Within PBEsol, orthorhombic LaYO3 in Pnma (remark: without LO-TO splitting) is found to have a highest-frequency Γ mode without LO–TO splitting of 604 cm^-1.
Mg2NbZn3 in No. 123 was studied in MACE-MPA-0 (machine-learned potential) (remark: doubtful: it relaxed to a cell whose proportions differ from the given one's by over 8%; without LO-TO splitting), where its highest-frequency Γ mode without LO–TO splitting equals 216 cm^-1.
Within PET-MAD-S 1.6 (machine-learned potential), ordered Sn0.5Ge0.4Si0.1 in No. 44 (+0.75% shear deformation between [001] and [100]) (remark: without LO-TO splitting) is found to have a highest-frequency Γ mode without LO–TO splitting of 335 cm^-1.
AgHg2BSe4 in No. 82 ((001) plane strained biaxially by -0.8%) was studied in PBEsol (remark: without LO-TO splitting), where its highest-frequency Γ mode without LO–TO splitting equals 546 cm^-1.